Q: What does DFT (PBEsol) give for Ga6PAs5 [P3m1] (-2.4% biaxial strain in the (10-10) plane)?
A: The hole effective mass mh* harmonically averaged over directions is 0.139 m_0, the strain energy is 13.55 meV atom⁻¹ and the half-trace of the in-plane stress tensor (compression negative) is -4.048 GPa.

Task: estimate the rev-vdW-DF2 result for PI3 [R-3] (at 8 GPa).
Answer: hole effective mass mh* harmonically averaged over directions 0.397 m_0